Computed values

ordered Ga₀.₁₂₅Al₀.₈₇₅N (#8), Ta(Ga), an ordered alloy / DD-RSH-CAM / minimum Ta–N interatomic distance in charge state +2 1.93 Å / displacement of Ta from the lattice site in charge state +2 0.05 Å / minimum Ta–N interatomic distance in charge state +1 1.96 Å / displacement of Ta from the lattice site in charge state +1 0.16 Å / minimum Ta–N interatomic distance in charge state 0 2.04 Å / displacement of Ta from the lattice site in charge state 0 0.28 Å
hexagonal BN, Taᵢ / HSE06 / minimum Ta–N interatomic distance in charge state +2 2.32 Å / minimum Ta–N interatomic distance in charge state +1 2.31 Å / minimum Ta–B interatomic distance in charge state 0 2.31 Å / minimum Ta–B interatomic distance in charge state -1 2.29 Å
beta-Si3N4 (P63/m), Ta on Si's site / DD-RSH-CAM (remark: this charge state isn't settled) / minimum Ta–N interatomic distance in charge state -2 1.99 Å / displacement of Ta from the lattice site in charge state -2 0.40 Å / minimum Ta–N interatomic distance in charge state -4 1.81 Å / displacement of Ta from the lattice site in charge state -4 0.76 Å / minimum Ta–N interatomic distance in charge state -5 1.85 Å / displacement of Ta from the lattice site in charge state -5 0.64 Å